Si dangling bond backed by two O and one Si near the SiO2/Si(110) interface, 1.4 Å into the amorphous SiO2 from interface 1, total charge 0, reaction: Si-H → bare Si + H in a nearby bond; HSE (remark: one path at one site in one model; the bonds that change differ from those named; this method missed its lab check); total-energy change from initial to final state: 2.42 eV
regular Si-N bond near the interface of nitrided SiO2 on 4H-SiC(11-20), 0.8 Å into the 4H-SiC from interface 1, total charge 0, reaction: among the atoms of Si-N + H2O, a step that breaks Si-O and O-H and forms Si-O, Si-O and N-H; RPBE (remark: one path at one site in one model; not checked against measurements); total-energy change from initial to final state: 0.63 eV
a Ga dangling bond (backed by three N) near the interface of SiO2 on GaN(1-100), 0.7 Å into the GaN from interface 1, total charge 0, reaction: Ga• + H2 → Ga-H + H; RPBE (remark: one path at one site in one model; the end was held apart, and is no minimum; not checked against measurements); total-energy change from initial to final state: 1.09 eV
threefold-coordinated Si atom with one dangling bond and three C neighbours, near the interface between Al2O3 and 4H-SiC(0001), 0.8 Å into the 4H-SiC from interface 1, the Si face, (0001), of 4H-SiC against Al2O3, total charge 0, reaction: Si• + H2O → Si-OH + H; HISS (remark: one path at one site in one model; an end point may not be fully relaxed; the path dips below its end; not checked against measurements); total-energy change from initial to final state: -0.48 eV
As dangling bond (back-bonded to two Ga and one Al) near the Al2O3/As-terminated GaAs(001) interface, 1.0 Å into the GaAs from interface 2, the lower As-terminated (001) face of GaAs against Al2O3, total charge +1, reaction: among the atoms of As-H + H in a bond of the channel, a step that breaks As-Al and As-H and forms As-H and Ga-As; HISS (remark: one path at one site in one model; not checked against measurements); total-energy change from initial to final state: -1.06 eV
Si dangling bond back-bonded to three Si atoms near the interface of a Si(001)/SiO2/HfO2 stack, 0.6 Å into the Si from interface 4, the lower (001) face of Si against SiO2, total charge 0, reaction: Si• + H2 → Si-H + H; r²SCAN (remark: one path at one site in one model; the released atom ends up bonded, not free; an end point may not be fully relaxed; the path dips below its end; the same calculation in HSE06 missed its lab check); total-energy change from initial to final state: 0.32 eV
regular Zn-O bond near the a-Al2O3/a-InGaZn4O7 interface, 0.1 Å into the amorphous InGaZn4O7 from interface 2, total charge 0, reaction: Zn-O + H2O → Zn-OH + H-O; RPBE (remark: one path at one site in one model; the bonds that change differ from those named; an end point may not be fully relaxed; the path dips below its end; not checked against measurements); total-energy change from initial to final state: 0.60 eV
threefold-coordinated Ge atom bonded to two Ge and one O, close to the Al2O3/Ge(001) interface, 0.3 Å into the Ge from interface 2, the lower (001) face of Ge against Al2O3, total charge 0, reaction: Ge• + H2 → Ge-H + H; r²SCAN (remark: one path at one site in one model; the released atom ends up bonded, not free; an end point may not be fully relaxed; the path dips below its start; not checked against measurements); total-energy change from initial to final state: 0.28 eV
Si dangling-bond defect of the N_2O≡Si type near the interface of Si2N2O on Si(001), 3.5 Å into the amorphous Si2N2O from interface 1, total charge 0, reaction: Si• + HCl → Si-Cl + H; r²SCAN (remark: one path at one site in one model; an end point may not be fully relaxed; the path dips below its start; the products have a lower arrangement; not checked against measurements); total-energy change from initial to final state: 0.10 eV
threefold-coordinated As with a dangling bond, bonded to one As, one Ga and one In, near the interface of Al2O3 on the As-terminated In0.5Ga0.5As(001) surface, 1.3 Å into the In0.5Ga0.5As from interface 1, the upper As-terminated (001) face of In0.5Ga0.5As against Al2O3, total charge 0, reaction: As-H + H2O → As-OH + H2; r²SCAN (remark: one path at one site in one model; an end point may not be fully relaxed; the path dips below its end; not checked against measurements); total-energy change from initial to final state: 0.44 eV
an O vacancy near the interface of amorphous SiO2 on amorphous InGaZnO4 (model 2), 5.4 Å into the amorphous SiO2 from interface 1, total charge 0, reaction: Si-Si + a free H atom → Si• + H-Si, or a bridge of H; HSE (remark: one path at one site in one model; the start was held apart, and is no minimum; not checked against measurements); total-energy change from initial to final state: -1.07 eV
threefold-coordinated Si with back bonds to one Ge, one O and one Si near the interface of HfO2/SiO2 on Si-strained Si0.75Ge0.25(001), 0.6 Å into the Si0.75Ge0.25 from interface 1, the upper (001) face of Si0.75Ge0.25 against SiO2, total charge -1, reaction: Si-H + H in a bond of the channel → bare Si + H2; HSE (remark: one path at one site in one model; the bonds that change differ from those named; an end point may not be fully relaxed; this method missed its lab check); total-energy change from initial to final state: -0.96 eV
Si dangling bond back-bonded to three Si atoms near the Al2O3/Si(001) interface, 0.9 Å into the Si from interface 1, the upper (001) face of Si against Al2O3, total charge 0, reaction: Si-H + H′2 → Si-H′ + HH′; HSE (remark: one path at one site in one model; this method missed its lab check); total-energy change from initial to final state: 0.00 eV
regular Zn-O bond near the a-HfO2/a-InGaZnO4 interface, 0.4 Å into the amorphous HfO2 from interface 1, total charge 0, reaction: Zn-O + H2 → Zn-H + H-O; HSE (remark: one path at one site in one model; the reactants have a lower arrangement; the products have a lower arrangement; not checked against measurements); total-energy change from initial to final state: 0.33 eV
a regular Ga-O bond near the interface of amorphous Al2O3 on amorphous In3GaZn2O8, 0.4 Å into the amorphous Al2O3 from interface 1, total charge 0, reaction: Ga-O + NH3 → Ga-NH2 + H-O; HSE (remark: one path at one site in one model; the products have a lower arrangement; not checked against measurements); total-energy change from initial to final state: 1.56 eV
oxygen vacancy near the Si4O5N2/Si(001) interface, 4.7 Å into the amorphous Si4O5N2 from interface 1, total charge +1, reaction: among the atoms of Si-H-Si, a step that breaks Si-H and forms N-H; HISS (remark: one path at one site in one model; the products have a lower arrangement; not checked against measurements); total-energy change from initial to final state: 2.20 eV